{"formula": "H interstitial near the 4H-SiC(11-20)/nitrided SiO2 interface", "case": "0.2 Å into the 4H-SiC from interface 1, bonded to 1 N at charge +1, bonded to 1 Si at charge -1", "xc": "HISS", "remark": "one site in one model; the same calculation in HSE06 missed its lab check", "+1/-1 trap level above the valence band edge of 4H-SiC [eV]": 3.01}